First-principles data

r2SCAN predicts that Si substituting for P in NaInP (C2/m) (1 in 12) has a calculated widest gap near the Fermi level of 0.568 eV and a calculated gap between filled and empty levels of 0.000 eV.